Calculations on BiSc$_{3}$S$_{6}$ (001) (space group P2$_{1}$/m) (Sc termination above S, from the bulk band edges) with DFT-r2SCAN yield an electron affinity of 3.72 eV.
With DFT-HSE06, we obtain for interstitial H in CaAg2O4 (space group I41/a) (remark: further charges may be stable) a transition level above valence band (+1/0) of 1.82 eV and a transition level below conduction band (+1/0) of 0.66 eV.
With DFT-r2SCAN, we obtain for a neutral S vacancy in hauerite (MnS2) (space group Pa-3) (S-rich) a formation energy of 1.14 eV.
With r2SCAN+rVV10 with HSE06 band edges, we obtain for the $\mathrm{Mg_{In}}$ defect in ordered In$_{0.75}$Al$_{0.25}$As (space group P$\bar{4}$3m) (under the most favorable growth conditions for the defect) a formation energy with Fermi level at valence band top (charge 0) of 0.94 eV and a formation energy with Fermi level at valence band top (charge -1) of 0.98 eV.